Simulation summary

| crystal | system | functional | remark | removal energy (at the easiest site found, with any ligands taken from the surface) [eV] |
|---|---|---|---|---|
| 2D MoS2 (one monolayer thick) after swapping 8.6 S atoms per square nanometre for F | removal of one surface atom as MoF6(g), in-plane supercell area: 1.40 nm2 | r2SCAN+rVV10 | not checked against measurements; a rebuilt layer, which a real surface needn't reach; an upper bound | 10.84 |